Simulation summary

[HSE06] alpha-Al2O3, complex formed by Ca at the Al position and Cl at the O position, charge +2, spin 1, about C1 symmetry, nucleus: Ca with 7 O at 2.09 to 2.84 Å and 1 Cl at 2.50 Å, part of the defect, 4.04 Å from the atom with the most spin: ⁴³Ca nuclear quadrupole coupling constant = -3.87 MHz, η_EFG = 0.87, net spin within the atom's Voronoi cell = 0.030 electrons, N_s↑ − N_s↓ in the atom's PAW sphere = 0.007 electrons, p-orbital spin population in the atom's PAW sphere = 0.010 electrons, atomic d spin population ρ_d (PAW sphere) = 0.020 electrons
[HSE06] wurtzite GaN (P6_3mc), complex formed by Ca at the Ga position and Mn at the Ga position, charge -1, spin 2, about Cs symmetry, nucleus: Ca with 4 N at 2.22 to 2.26 Å, part of the defect, 3.15 Å from the atom with the most spin: ⁴³Ca nuclear quadrupole coupling constant = -0.84 MHz, η_EFG = 0.07, net spin within the atom's Voronoi cell = 0.002 electrons, atomic d spin population ρ_d (PAW sphere) = 0.002 electrons
[r2SCAN on HSE06 geometries] wurtzite AlN (P6_3mc), complex formed by Ca at the Al position and an interstitial H atom, charge -1, spin 1/2, about Cs symmetry, nucleus: Ca with 4 N at 2.19 to 2.24 Å and 1 H at 2.27 Å, part of the defect, 2.27 Å from the atom with the most spin (remark: this charge is never the stable one): ⁴³Ca nuclear quadrupole coupling constant = -0.79 MHz, net spin within the atom's Voronoi cell = 0.000 electrons
[PBEsol on HSE06 geometries] m-HfO2, complex formed by Ca at the Hf position and N at the O position, charge 0, spin 1/2, on the O site with 3 Hf at a mean 2.08 Å, about C1 symmetry, nucleus: Ca with 6 O at 2.18 to 2.38 Å and 1 N at 2.43 Å, part of the defect, 2.43 Å from the atom with the most spin: ⁴³Ca nuclear quadrupole coupling constant = -3.67 MHz, net spin within the atom's Voronoi cell = 0.031 electrons
[DD-PBE0 on HSE06 geometries] cubic Y2O3 (Ia-3), complex formed by Ca at the Y position and Ge at the Y position, charge +2, spin 1, on the Y site with 6 O at a mean 2.28 Å and the Y site with 6 O at a mean 2.28 Å, about C1 symmetry, nucleus: Ca with 6 O at 2.30 to 2.68 Å, part of the defect, 2.38 Å from the atom with the most spin: ⁴³Ca nuclear quadrupole coupling constant = -4.49 MHz, net spin within the atom's Voronoi cell = -0.004 electrons
[DD-PBE0 on HSE06 geometries] monoclinic Ga2O3, complex formed by Ca at the Ga position and a Ga self-interstitial, charge +1, spin 1/2, on the Ga site with 6 O at a mean 2.00 Å, about C1 symmetry, nucleus: Ca with 6 O at 2.16 to 2.30 Å, part of the defect, 5.9 Å from the atom with the most spin (remark: this charge is never the stable one): ⁴³Ca nuclear quadrupole coupling constant = -3.14 MHz, net spin within the atom's Voronoi cell = 0.000 electrons